Within r²SCAN, CaZnSbH (space group R-3m) is found to have an average electron effective mass of 0.52 mₑ.
The (11-20) surface of zinc molybdenum nitride (ZnMoN2) (space group P6_3mc) (7.2 Å thick film) was studied in optB88-vdW, where its ionization potential (IP) equals 4.3 eV.
Within PBEsol+SOC, the Y-Sc-Zn-In compound YScZnIn (space group P4_2/mmc) (remark: doubtful: it includes the strain energy of another functional's geometry) is found to have an enthalpy of formation of -0.4 eV per atom.
MoPt2Se2S3Te (space group P1) was studied in MACE-MPA-0 (machine-learned potential) (remark: doubtful: it includes the strain energy of another functional's geometry), where its excess enthalpy over a mechanical mixture of Cm MoPt2Se5Te and Cm MoPt2S5Te equals -0.528 meV/atom.